[transition-state theory on optB88-vdW//r²SCAN+rVV10] amorphous SiO2 with 4.1×10¹⁴ OH/cm², tetrakis(ethylmethylamido)hafnium adsorbed on a full inhibitor layer of acetic acid (bound by AcOH + OH* → C2H3O2* + H2O; 3.4 per nm²), less one molecule per cell,, in-plane cell area 1.45 nm² (remark: not checked against measurements; one patch of a glass that a learned potential made; the slab has a lower form; with estimated vibrations): decadic logarithm of the molecular desorption rate constant in s⁻¹ at 150 °C = 11.7
[transition-state theory on optB88-vdW//r²SCAN+rVV10] bare Ru(0001), bis(ethylcyclopentadienyl)ruthenium adsorbed on a full inhibitor layer of isopropanol (bound by iPrOH → C3H7O* + ½ H2; 3.8 per nm²), 1.57 nm² cell (remark: not checked against measurements; with estimated vibrations): decadic logarithm of the molecular desorption rate constant in s⁻¹ at 150 °C = 10.0, decadic logarithm of the molecular desorption rate constant in s⁻¹ at 250 °C = 11.6, decadic logarithm of the molecular desorption rate constant in s⁻¹ at 350 °C = 12.7